gaseous tris(ethylcyclopentadienyl)yttrium (Y(EtCp)3), C atom (bonded to 2 H and 2 C; one of 3 alike), isolated molecule by r²SCAN+rVV10 → shortest bond length C-H 1.09 Å, longest bond length C-H 1.10 Å, shortest bond length C-C 1.50 Å, longest bond length C-C 1.53 Å
α-cristobalite SiO2(101) with 4.9 single silanols per nm², C atom (in C6H15HfN2; bonded to 3 H and C; 2.5 Å above the adsorbate-free surface's top heavy atom) of the adsorbed product of the step O-Hf(NEtMe)3* → O-Hf(NEtMe)(NMeCHMe)* + HNEtMe (earlier: Hf(NEtMe)4 binds at O-H and loses NEtMe as HNEtMe), coverage 0.61 per nm² by r²SCAN+rVV10 (remark: the product may have lower forms) → shortest bond length C-H 1.09 Å, longest bond length C-H 1.10 Å, bond length C-C 1.52 Å
(0001)-oriented wurtzite-phase ZnO, surface-hydroxylated to 5.6 bridging OH groups/nm², C atom (bonded to 3 H and C) of intact adsorbed EtOH, coverage 0.92 per nm² by r²SCAN+rVV10 (remark: the slab has an unscreened polarization field; at best metastable, as a reacted form is lower; a bond of the surface opens) → shortest bond length C-H 1.09 Å, longest bond length C-H 1.10 Å, bond length C-C 1.51 Å, height above the adsorbate-free surface's top heavy atom 1.8 Å
Si0.5Ge0.5(100)-(2×1), with one H on each dimer atom, C atom (in C4H9O; bonded to 2 H and 2 C; one of 2 alike) of reacted butanal (turned into C4H9O (with H from the slab, on Si)), coverage 0.82 per nm² by r²SCAN+rVV10 (remark: one random arrangement of the alloy; other products may be lower) → shortest bond length C-H 1.09 Å, longest bond length C-H 1.10 Å, bond length C-C 1.52 Å, height above the adsorbate-free surface's top heavy atom 2.5 Å
Si(100)-(2×1), with one H on each dimer atom, C atom (in C4H13N2Si; bonded to 3 H and N; one of 4 alike) of the adsorbed product of the step Si-H* + SiH(NMe2)3 → Si-SiH(NMe2)2* + HNMe2, coverage 0.85 per nm² by r²SCAN+rVV10 (remark: the product may have lower forms) → shortest bond length C-H 1.09 Å, longest bond length C-H 1.10 Å, bond length C-N 1.45 Å, height above the adsorbate-free surface's top heavy atom 2.2 Å
pristine CoSi<sub>2</sub>(111) terminated by a complete Si–Co–Si triple layer, C atom (bonded to 2 H and C, and to Si of the surface; one of 2 alike) of intact adsorbed C2H4, coverage 0.91 per nm² by r²SCAN+rVV10 → shortest bond length C-H 1.09 Å, longest bond length C-H 1.10 Å, bond length C-C 1.55 Å, bond length C-Si (to the surface) 1.94 Å, height above the adsorbate-free surface's top heavy atom 1.6 Å
clean Ir(111), C atom (bonded to 3 H and C) of intact adsorbed BuSH, coverage 0.98 per nm² by r²SCAN+rVV10 → shortest bond length C-H 1.09 Å, longest bond length C-H 1.10 Å, bond length C-C 1.52 Å, height above the adsorbate-free surface's top heavy atom 3.7 Å
bare Cu(111), C atom (bonded to 3 H and C; one of 2 alike) of intact adsorbed acetylacetone (enol), coverage 1.14 per nm² by r²SCAN+rVV10 → shortest bond length C-H 1.09 Å, longest bond length C-H 1.10 Å, bond length C-C 1.49 Å, height above the adsorbate-free surface's top heavy atom 3.2 Å
clean, distorted cubic TaN(100) surface, C atom (in C3H10NSi; bonded to 3 H and Si, and to Ta of the surface) of reacted SiMe3(NHSiMe3) (split into C3H10NSi (on Ta) and C3H9Si (on Ta)), coverage 0.65 per nm² by r²SCAN+rVV10 (remark: the thin slab distorts; the surface is metastable, as it has a lower form; other products may be lower) → shortest bond length C-H 1.09 Å, longest bond length C-H 1.10 Å, bond length C-Si 1.89 Å, bond length C-Ta (to the surface) 2.86 Å, height above the adsorbate-free surface's top heavy atom 2.2 Å
(2×2)-O/Ru(0001) (0.25 ML, hcp hollow), C atom (bonded to 3 H and C) of intact adsorbed BuSH, coverage 0.99 per nm² by r²SCAN+rVV10 → shortest bond length C-H 1.09 Å, longest bond length C-H 1.11 Å, bond length C-C 1.52 Å, height above the adsorbate-free surface's top heavy atom 2.3 Å
clean m-HfO<sub>2</sub>(001), C atom (in C2H5O; bonded to 3 H and C) of reacted EtOH (split into C2H5O (on Hf) and H (on O)), coverage 0.95 per nm² by r²SCAN+rVV10 (remark: the surface is metastable, as it has a lower form; other products may be lower) → shortest bond length C-H 1.09 Å, longest bond length C-H 1.10 Å, bond length C-C 1.51 Å, height above the adsorbate-free surface's top heavy atom 2.3 Å
Mo(110) surface with a 1/2 ML (2×1) oxygen overlayer in threefold sites, C atom (bonded to 3 H and Hf, and to 2 Mo of the surface) of intact adsorbed HfCp2Me2, coverage 0.89 per nm² by r²SCAN+rVV10 (remark: at best metastable, as a reacted form is lower) → shortest bond length C-H 1.09 Å, longest bond length C-H 1.11 Å, bond length C-Hf 2.39 Å, shortest bond length C-Mo (to the surface) 2.33 Å, longest bond length C-Mo (to the surface) 2.57 Å, height above the adsorbate-free surface's top heavy atom 1.0 Å
non-crystalline InGaZnO<sub>4</sub> carrying 6.9 OH per nm² of surface, C atom (in C2H5; bonded to 2 H and C, and to Ga of the surface) of reacted AlEt3 (split into C4H10Al (on O) and C2H5 (on Ga)), coverage 0.86 per nm² by r²SCAN+rVV10 (remark: one small patch, and a learned potential made the glass; the surface is metastable, as it has a lower form; other products may be lower) → shortest bond length C-H 1.09 Å, longest bond length C-H 1.10 Å, bond length C-C 1.53 Å, bond length C-Ga (to the surface) 1.97 Å, height above the adsorbate-free surface's top heavy atom 0.0 Å
clean Rh(111), C atom (bonded to 3 H and N; one of 9 alike) of intact adsorbed Ta(NMe2)5, coverage 1.01 per nm² by r²SCAN+rVV10 (remark: at best metastable, as a reacted form is lower) → shortest bond length C-H 1.09 Å, longest bond length C-H 1.10 Å, bond length C-N 1.46 Å, height above the adsorbate-free surface's top heavy atom 4.8 Å
pristine NiSi(010) in the Pnma setting with b as the smallest lattice parameter, C atom (bonded to 3 H and Si; one of 3 alike) of intact adsorbed SiMe3(NMe2), coverage 0.89 per nm² by r²SCAN+rVV10 (remark: the thin slab distorts; the surface is metastable, as it has a lower form) → shortest bond length C-H 1.09 Å, longest bond length C-H 1.10 Å, bond length C-Si 1.85 Å, height above the adsorbate-free surface's top heavy atom 2.7 Å
a-Si<sub>3</sub>N<sub>4</sub> with 4.3 NH<sub>2</sub> sites and 4.3 NH sites per nm² of surface, C atom (bonded to 2 H and 2 C; one of 2 alike) of intact adsorbed butanal, coverage 0.86 per nm² by r²SCAN+rVV10 (remark: one small patch, and a learned potential made the glass; the surface is metastable, as it has a lower form; at best metastable, as a reacted form is lower) → shortest bond length C-H 1.09 Å, longest bond length C-H 1.10 Å, bond length C-C 1.52 Å, height above the adsorbate-free surface's top heavy atom 1.9 Å